Task: estimate the LDA on r2SCAN+rVV10 geometries result for an isolated slab with 6 metal-atom layers built from bulk ferroelectric Pca21 HfO2 in the (001) orientation (polar direction c, 1×2 lateral cell, positive face capped with 2 OH⁻ and negative face with 2 H⁺, 2 Sc atoms on the Hf sublattice and 1 vacant O site per 52 Å² cell, dopants confined to the outermost cation layer of the negative-polarity face) (remark: not checked against measurements; sensitive to the arrangement of H).
Answer: change in vacuum-level discontinuity on dopant incorporation (surface with positive polarization charge minus surface with negative polarization charge) 0.00 eV

Task: estimate the PBEsol on r2SCAN+rVV10 geometries result for an isolated slab with 6 metal-atom layers built from bulk ferroelectric Pca21 HfO2 in the (001) orientation (polar axis c, 1×2 cell, with 2 × (OH⁻ added on the positive face and H⁺ added on the negative face), doped with 1 La for Hf and 1 F for O per 52 Å² cell, dopants in the middle layers) (remark: not checked against measurements; sensitive to the arrangement of H; its sign can depend on which middle layer the dopants took).
Answer: change in vacuum-level discontinuity on dopant incorporation (surface with positive polarization charge minus surface with negative polarization charge) -1.09 eV

Q: What does r2SCAN on r2SCAN+rVV10 geometries give for a free-standing (001) film of 6 cation layers cut from polar orthorhombic (Pca21) ZrO2 (polar axis c, 1×2 cell, with 2 × (OH⁻ added on the positive face and H⁺ added on the negative face), doped with 1 Ti for Zr per 53 Å² cell, dopants in the outermost cation layer at the polarization's negative face) (remark: not checked against measurements; sensitive to the arrangement of H)?
A: The change in vacuum-level discontinuity on dopant incorporation (surface with positive polarization charge minus surface with negative polarization charge) is -0.02 eV.

Q: What does LDA on r2SCAN+rVV10 geometries give for an isolated slab with 6 metal-atom layers built from bulk ferroelectric Pca21 HfO2 in the (001) orientation (polar axis along c, 1×2 supercell (52 Å²) with 2 OH⁻ adsorbed on the positive surface and 2 H⁺ on the negative, 1 Si substituting for Hf in the negative surface's outermost cation layer) (remark: not checked against measurements; includes a lasting rearrangement of the host; sensitive to the arrangement of H)?
A: The change in vacuum-level discontinuity on dopant incorporation (surface with positive polarization charge minus surface with negative polarization charge) is -1.44 eV.

Task: estimate the r2SCAN on r2SCAN+rVV10 geometries result for an isolated slab with 6 metal-atom layers built from bulk ferroelectric Pca21 HfO2 in the (001) orientation (polar axis c, 1×2 cell, with 2 × (OH⁻ added on the positive face and H⁺ added on the negative face), doped with 1 Nb for Hf and 1 N for O per 52 Å² cell, dopants in the outermost cation layer at the polarization's positive face) (remark: not checked against measurements; includes a lasting rearrangement of the host; sensitive to the arrangement of H).
Answer: change in vacuum-level discontinuity on dopant incorporation (surface with positive polarization charge minus surface with negative polarization charge) -0.56 eV

Task: estimate the PBEsol on r2SCAN+rVV10 geometries result for a free-standing (001) film of 6 cation layers cut from polar orthorhombic (Pca21) Hf0.5Zr0.5O2 (polar axis c, Hf and Zr in alternate planes, 1×2 cell, with 2 × (OH⁻ added on the positive face and H⁺ added on the negative face), doped with 1 Ti for Hf per 53 Å² cell, dopants in the middle layers) (remark: not checked against measurements; sensitive to the arrangement of H; its sign can depend on which middle layer the dopants took).
Answer: change in vacuum-level discontinuity on dopant incorporation (surface with positive polarization charge minus surface with negative polarization charge) 0.12 eV

Q: What does r2SCAN on r2SCAN+rVV10 geometries give for an isolated slab with 6 metal-atom layers built from bulk ferroelectric Pca21 ZrO2 in the (001) orientation (polar axis along c, 1×2 cell of 53 Å² with 2 Al on Zr sites in the middle layers, 1 O vacancy, and 2 each of OH⁻ added on the positive face and H⁺ on the negative face) (remark: not checked against measurements; the doped film is only metastable; sensitive to the arrangement of H; its sign can depend on which middle layer the dopants took)?
A: The change in vacuum-level discontinuity on dopant incorporation (surface with positive polarization charge minus surface with negative polarization charge) is 0.28 eV.

Q: What does r2SCAN on r2SCAN+rVV10 geometries give for an isolated slab with 6 metal-atom layers built from bulk ferroelectric Pca21 Hf0.5Zr0.5O2 in the (001) orientation (polar axis c, Hf and Zr in alternate planes, 1×2 cell, with 2 × (OH⁻ added on the positive face and H⁺ added on the negative face), doped with 2 N for O and 1 O vacancy per 53 Å² cell, dopants in the middle layers) (remark: not checked against measurements; includes the doped film's leaving its phase; sensitive to the arrangement of H; its sign can depend on which middle layer the dopants took)?
A: The change in vacuum-level discontinuity on dopant incorporation (surface with positive polarization charge minus surface with negative polarization charge) is -1.82 eV.